DFT results

With r2SCAN, we obtain for PbHf(BO3)2 (R-3) a net spin moment of 0.0 μB per atom.
Calculations on TlAsO2 (Pbcm) with r2SCAN yield a net spin moment of 0.0 μB per atom.
Calculations on Ti6Ge5 (Ibam) with r²SCAN+rVV10 yield a net spin moment of 0.0 μB per atom.
Calculations on Hg7Cd8AuTe8Se8 (No. 1) with r²SCAN+rVV10 yield a net spin moment of 0.0 μB per atom.